First-principles data

## LiNbO2F2 (Pc)
r²SCANh results
calculated min. direct gap: 4.65 eV
crystal density: 4.15 g cm⁻³

## Co2Ni (I4/mmm)
r²SCAN results
max. atomic moment: 1.98 Bohr magnetons
magnetic polarization J: 1.62 T
magnitude of the spin polarisation of the Fermi-level density of states: 64 %
energetic preference for ferromagnetism over the lowest-lying alternative ordering: 64 meV per magnetic atom

## LiCuTe (F-43m), temperature: 300, mass of: Li, mass: 9.6
Boltzmann equation in r²SCAN, with Li's mass set to 9.6 results
relative coherence contribution to the lattice thermal conductivity at 300 K (BTE, r2SCAN, one element's mass changed): 2.59 %
Γ_4ph/Γ_total of heat-carrying phonons at 300 K (r2SCAN, BTE, mass of one element changed): 15.7 %
mean free path above which phonons carry half of the heat at 300 K (Boltzmann transport equation, r²SCAN, altered mass for one element): 17.9 nm
r2SCAN phonon thermal conductivity in the a direction at 300 K from Boltzmann transport theory with one element's mass artificially altered: 4.43 W m⁻¹ K⁻¹
b-axis lattice thermal conductivity at 300 K (BTE, r2SCAN) with the atomic mass of one element changed: 4.43 W m⁻¹ K⁻¹
phonon thermal conductivity in the c direction at 300 K from the BTE with r2SCAN force constants and one element assigned a different mass: 4.43 W m⁻¹ K⁻¹

## niobium oxide arsenate (NbAsO5) (P-1)
HSE06 results
calculated E_gap: 3.95 eV

## thallium antimony telluride (TlSbTe2) (R-3m)
r²SCAN+rVV10 results
crystal density: 7.22 g cm⁻³
signed distance to the hull of all other phases (positive above): -27 meV atom⁻¹
cohesive energy Ec: 2.76 eV per atom
experimental value: density 7.34 g/cm³ (X-ray density)

## MgZnSe2 (Pmn21)
r²SCAN+rVV10 results
shear modulus G: 22 GPa
Young's modulus E: 59 GPa

## Sc3Se4 (R-3m)
r²SCAN results
magnetic moment per atom: 0.00 Bohr magnetons per atom

## PdGaO2 (R-3m)
r²SCAN, for the best-conducting or the mean polarisation results
ħω at interband Im ε = 1 (best-conducting or mean polarization): 0.61 eV
lowest plasmon energy ħω_p (highest-conductivity or averaged polarization): 3.03 eV